Calculated properties

BaNb8O14 (Pbam) was studied in Boltzmann equation in r²SCAN, where its r2SCAN coherence fraction κC/(κP + κC) at 300 K equals 6.90 %, its ratio of maximum to minimum directional lattice thermal conductivity at 300 K from the Boltzmann transport equation with the r2SCAN functional equals 1.46, its lattice thermal conductivity along the least conductive direction at 300 K (BTE, r2SCAN) equals 5.38 W/m·K, its average frequency-normalised phonon broadening at 300 K at the r2SCAN level equals 1.2 % and its Tr(κL)/3 at 300 K from DFT (r2SCAN) and the Boltzmann transport equation equals 6.52 W/m·K.

Within r²SCAN+rVV10, Mg2Ge3O8 (C2/m) is found to have a ρ_calc of 4.91 g/cc, an E_compound − E_competing phases of 39 meV/atom and an atomisation energy per atom of 5.22 eV/atom.

SrFe(PO4)F2 (P21/c) (temperature: 300, mass of: Sr, mass: 137.3) was studied in Boltzmann equation in r²SCAN+U, with Sr's mass set to 137.3 (remark: without scattering by spins), where its r2SCAN+U Boltzmann-transport lattice thermal conductivity κ_lat at 300 K, averaged over x, y and z, with the mass of one element artificially changed equals 1.14 W/m·K, its largest principal value of the r2SCAN+U BTE lattice thermal conductivity tensor at 300 K after mass substitution on one element equals 1.60 W/m·K, its r2SCAN+U BTE phonon thermal conductivity κph in the direction of poorest heat conduction at 300 K, with one element's atomic mass changed equals 0.73 W/m·K, its lattice thermal conductivity anisotropy ratio κ_max/κ_min at 300 K (BTE, r2SCAN+U, one element's mass changed) equals 2.20, its average isotopically pure lattice thermal conductivity at 300 K (BTE, r2SCAN+U, atomic mass of one element modified) equals 1.15 W/m·K and its a-axis phonon thermal conductivity κph at T = 300 K (Boltzmann transport, r2SCAN with Hubbard U, one element's mass artificially changed) equals 1.42 W/m·K.

Within DFT-r2SCAN, RbTbS2 (R-3m) is found to have a ρ_calc of 4.64 g/cc and an E_compound − E_competing phases of -198 meV/atom.

SrNb4O6 (P4/mmm) was studied in DFT-r2SCAN, where its ρ_calc equals 6.52 g/cc, its E_compound − E_competing phases equals 12 meV/atom, its atomisation energy per atom equals 6.69 eV/atom and its DOS at EF equals 0.21 per eV per atom.

Within G0W0 with the Wannier-Mott model (from r²SCAN), In2AlN3 (Cmc21) (remark: with the binding by the Wannier-Mott model) is found to have a calculated G0W0+BSE optical gap of 2.16 eV and a lowest direct excitonic transition energy from G₀W₀ and the Bethe–Salpeter equation of 2.16 eV.

Within r²SCAN+rVV10, Sc4SbTe3 (Cmmm) is found to have an atomic volume of 25.2 Å^3/atom.

K3Hg4F12 (Im-3) was studied in r²SCAN+rVV10, where its ρ_calc equals 5.66 g/cc, its E_compound − E_competing phases equals 31 meV/atom, its atomisation energy per atom equals 2.88 eV/atom and its DOS at EF equals 0.29 per eV per atom.

Within DFT-r2SCAN, YUB8 (Cmmm) is found to have a formation energy of -0.60 eV/atom.

Within DFT-r2SCAN, Ta3Re (Fm-3m) is found to have a K0 of 250 GPa.

Ga2SiTe (P-4m2) (temperature: 600, bands: hse06, carriers: electrons, doping: 19) was studied in AMSET without the carriers' screening of phonons (r²SCAN's bands fitted to HSE06's, with spin-orbit coupling), where its electron mobility at 600 K (AMSET) equals 164 cm²/Vs, its μe (AMSET, 600 K, second-best axis) equals 130 cm²/Vs, its fraction of electron scattering due to polar phonons in the pure crystal at 600 K equals 93 %, its 1/τ_POP (electrons, pure crystal, 600 K) equals 27.8 per ps, its electron mobility at n = 10¹⁹ cm⁻³ and 600 K (AMSET) equals 118 cm²/Vs and its σ (AMSET, ne = 10¹⁹ cm⁻³, T = 600 K) equals 188 S/cm.

Zr2AlGe (Amm2) was studied in DFT-r2SCAN, where its atomic volume equals 19.2 Å^3/atom.

EuAl2S4 (Fddd) was studied in DFT-r2SCAN (remark: the magnetic order is undecided), where its magnetic moment per atom equals 1.00 Bohr magnetons per atom.

beta-InSe (P63/mmc) was studied in strained cells' stresses (r²SCAN+rVV10), where its longitudinal elastic modulus (AMSET input) equals 48 GPa.

Ba3Zr2S7 (I4/mmm) was studied in r²SCAN+rVV10, where its formation energy equals -2.21 eV/atom.

Within DFT-r2SCAN, the NiIrSi (110) surface (Pnma) (nonmagnetic calculation) is found to have a surface formation energy of 2.22 J m-2.